{"formula": "zinc-blende boron nitride", "case": "iron interstitial, q = +2", "xc": "r²SCAN", "remark": "rough, as a distortion around the defect is nearly unstable", "spring constant for stretching between iron and the closest boron atom [eV/Å²]": 17.4, "bond-stretching force constant between iron and each of its 2nd to 4th closest boron atoms [eV/Å²]": 16.0, "stretching force constant between iron and each of its 3 nearest nitrogen atoms [eV/Å²]": 17.7, "radial spring constant between iron and the 4th to 6th closest nitrogen atoms [eV/Å²]": 15.2}